{"formula": "CuCoF4", "sg": "Immm", "xc": "MGGAC", "magnetization M [μB per atom]": 0.2}
{"formula": "Mo2VTe4", "sg": "P-1", "case": "on the lattice of Ti2VTe4", "xc": "r2SCAN", "remark": "doubtful: the cells may be in different spin or electronic states, so their differences needn't come from the stated change", "magnetization M [μB per atom]": 0.3}
{"formula": "Fe4Al", "sg": "I4/m, #87", "xc": "PBEsol", "magnetization M [μB per atom]": 1.7}
{"formula": "Mo4GaTe4Se4", "sg": "F-43m, #216", "xc": "LDA", "remark": "doubtful: the smearing may have much effect on the result", "magnetization M [μB per atom]": 0.0}